Computed values

With r2SCAN, we obtain for a neutral Ru-on-Si antisite (next to 3 Ru and 6 Ta) in TaRuSi (P21/m) (36-atom cell) a mean outward displacement of first-shell atoms from the defect site of 0.028 Å and a largest displacement magnitude among host-lattice atoms of 0.058 Å.

With r2SCAN, we obtain for a neutral titanium vacancy in Ti2Rh5Si (Pbam) (32 atoms/cell) a mean outward displacement of first-shell atoms from the defect site of -0.022 Å and a largest displacement magnitude among host-lattice atoms of 0.121 Å.

Calculations on neutral antisite niobium on the palladium sublattice in TaNb6Pd (I4/mmm) (32 atoms/cell) with r2SCAN yield a mean outward displacement of first-shell atoms from the defect site of -0.005 Å and a largest displacement magnitude among host-lattice atoms of 0.021 Å.

Calculations on a neutral Co vacancy (site 3 of 3) in MoCo5PtAl (Amm2) (32-atom cell) with PBEsol yield a mean outward displacement of first-shell atoms from the defect site of -0.021 Å and a largest displacement magnitude among host-lattice atoms of 0.105 Å.

Calculations on a neutral rhodium vacancy (site 1 of 3) in Sr2Rh4AgSn3 (P-4m2) (30 atoms/cell) with r2SCAN yield a mean outward displacement of first-shell atoms from the defect site of -0.139 Å and a largest displacement magnitude among host-lattice atoms of 0.163 Å.

With r2SCAN, we obtain for neutral antisite iridium on the zinc sublattice in SrIrZnO5 (C2/c) (32 atoms/cell) (remark: doubtful) a mean outward displacement of first-shell atoms from the defect site of -0.045 Å and a largest displacement magnitude among host-lattice atoms of 0.294 Å.

Calculations on a neutral sulfur vacancy (site 2 of 5) in Hf3ZrS5Te3 (Pm) (24 atoms/cell) with r2SCAN+D3(BJ) yield a mean outward displacement of first-shell atoms from the defect site of 0.072 Å and a largest displacement magnitude among host-lattice atoms of 0.120 Å.

Calculations on a neutral oxygen vacancy (next to 1 Ge, 1 Hf and 1 Si) in HfGeSi2O8 (Immm) (36 atoms/cell) with HSE06 yield a mean outward displacement of first-shell atoms from the defect site of -0.107 Å and a largest displacement magnitude among host-lattice atoms of 0.267 Å.

With r2SCAN, we obtain for a neutral aluminum vacancy (next to 1 As and 3 P) in Al8P6AsSb (Amm2) (32 atoms/cell) a mean outward displacement of first-shell atoms from the defect site of -0.015 Å and a largest displacement magnitude among host-lattice atoms of 0.296 Å.

Calculations on neutral antisite rhodium on the scandium sublattice in LaScRhSi2 (I-4m2) (25 atoms/cell) with r2SCAN yield a mean outward displacement of first-shell atoms from the defect site of -0.247 Å and a largest displacement magnitude among host-lattice atoms of 0.310 Å.

With r2SCAN, we obtain for neutral antisite phosphorus on the arsenic sublattice in Rb2AsP2 (Fmmm) (50 atoms/cell) a mean outward displacement of first-shell atoms from the defect site of -0.066 Å and a largest displacement magnitude among host-lattice atoms of 0.078 Å.

Calculations on neutral antisite tin on the magnesium sublattice (10-fold site) in Sr2Mg6Sn3 (P31m) (33 atoms/cell) with r2SCAN yield a mean outward displacement of first-shell atoms from the defect site of 0.033 Å and a largest displacement magnitude among host-lattice atoms of 0.084 Å.

With r2SCAN+rVV10, we obtain for a neutral tellurium vacancy (next to 3 W) in TaW3Se5Te3 (Pm) (24 atoms/cell) a mean outward displacement of first-shell atoms from the defect site of -0.099 Å and a largest displacement magnitude among host-lattice atoms of 0.121 Å.

With r2SCAN, we obtain for neutral antisite thallium on the vanadium sublattice in Tl2VF6 (Fm-3m) (36 atoms/cell) a mean outward displacement of first-shell atoms from the defect site of 0.312 Å and a largest displacement magnitude among host-lattice atoms of 0.312 Å.

Calculations on a neutral barium vacancy in Ba2TaAs3 (Cmcm) (24 atoms/cell) with r2SCAN yield a mean outward displacement of first-shell atoms from the defect site of -0.059 Å and a largest displacement magnitude among host-lattice atoms of 0.447 Å.

With r2SCAN, we obtain for a neutral Al-on-La antisite in La2Au3GaAl4 (P-4m2) (30-atom cell) a mean outward displacement of first-shell atoms from the defect site of -0.017 Å and a largest displacement magnitude among host-lattice atoms of 0.354 Å.

With r2SCAN+D3(BJ), we obtain for a neutral lanthanum vacancy in La2SeF2Cl2 (R-3m) (28 atoms/cell) (remark: doubtful: the cell, or its vacuum, may be too small for this result) a mean outward displacement of first-shell atoms from the defect site of 0.494 Å and a largest displacement magnitude among host-lattice atoms of 0.992 Å.

With r2SCAN, we obtain for a neutral silicon vacancy (next to 3 Mo, 5 Si, 1 Ta and 1 W) in Ta2W2MoSi10 (Fmm2) (45 atoms/cell) a mean outward displacement of first-shell atoms from the defect site of -0.004 Å and a largest displacement magnitude among host-lattice atoms of 0.143 Å.

Calculations on a neutral nitrogen vacancy (site 3 of 3) in In4N3P (P3m1) (32 atoms/cell) with r2SCAN yield a mean outward displacement of first-shell atoms from the defect site of -0.053 Å and a largest displacement magnitude among host-lattice atoms of 0.197 Å.

Calculations on a neutral tantalum vacancy in Ti3TaC2N2 (R-3m) (32 atoms/cell) with r2SCAN yield a mean outward displacement of first-shell atoms from the defect site of 0.046 Å and a largest displacement magnitude among host-lattice atoms of 0.084 Å.

With r2SCAN, we obtain for a neutral tantalum vacancy in TaIrCo4 (F-43m) (24 atoms/cell) a mean outward displacement of first-shell atoms from the defect site of -0.016 Å and a largest displacement magnitude among host-lattice atoms of 0.093 Å.

Calculations on neutral antisite aluminum on the ruthenium sublattice in RuPtAl2 (P4/mmm) (32 atoms/cell) with r2SCAN yield a mean outward displacement of first-shell atoms from the defect site of 0.074 Å and a largest displacement magnitude among host-lattice atoms of 0.080 Å.

With r2SCAN, we obtain for a neutral Zr-on-Al antisite (site 3 of 3) in ZrAl3 (C2/m) (32-atom cell) a mean outward displacement of first-shell atoms from the defect site of 0.037 Å and a largest displacement magnitude among host-lattice atoms of 0.091 Å.

Calculations on a neutral Ag vacancy (next to 4 Ag, 5 Ba and 1 Ga) in Ba3Ag8Ga3 (P-1) (28-atom cell) with r2SCAN yield a mean outward displacement of first-shell atoms from the defect site of 0.047 Å and a largest displacement magnitude among host-lattice atoms of 0.488 Å.

Calculations on a neutral Ga vacancy (site 1 of 2) in InGa3As2Sb2 (Pmm2) (32-atom cell) with r2SCAN yield a mean outward displacement of first-shell atoms from the defect site of -0.251 Å and a largest displacement magnitude among host-lattice atoms of 0.522 Å.

Calculations on a neutral Be vacancy (10-fold site) in Be12Mo (I4/mmm) (52-atom cell) with r2SCAN yield a mean outward displacement of first-shell atoms from the defect site of -0.027 Å and a largest displacement magnitude among host-lattice atoms of 0.057 Å.

With r2SCAN, we obtain for a neutral fluorine vacancy (site 2 of 3) in CuGeF6 (P-1) (32 atoms/cell) a mean outward displacement of first-shell atoms from the defect site of 0.137 Å and a largest displacement magnitude among host-lattice atoms of 0.498 Å.

Calculations on neutral antisite platinum on the europium sublattice in EuPtSi (P213) (24 atoms/cell) with PBEsol yield a mean outward displacement of first-shell atoms from the defect site of -0.015 Å and a largest displacement magnitude among host-lattice atoms of 0.154 Å.

With r2SCAN, we obtain for a neutral oxygen vacancy (site 2 of 5) in ordered Cd0.125Zn0.875O (Pmm2) (32 atoms/cell) a mean outward displacement of first-shell atoms from the defect site of -0.180 Å and a largest displacement magnitude among host-lattice atoms of 0.256 Å.

With r2SCAN, we obtain for a neutral gallium vacancy in Zr4IrGa (P4/mcc) (24 atoms/cell) a mean outward displacement of first-shell atoms from the defect site of 0.002 Å and a largest displacement magnitude among host-lattice atoms of 0.051 Å.

With r2SCAN, we obtain for a neutral sulfur vacancy (4-fold site) in V2AuS4 (Imm2) (35 atoms/cell) (remark: doubtful) a mean outward displacement of first-shell atoms from the defect site of -0.449 Å and a largest displacement magnitude among host-lattice atoms of 1.763 Å.

Calculations on neutral antisite boron on the mercury sublattice in HgB2SnO6 (R-3) (40 atoms/cell) with r2SCAN yield a mean outward displacement of first-shell atoms from the defect site of -0.268 Å and a largest displacement magnitude among host-lattice atoms of 0.747 Å.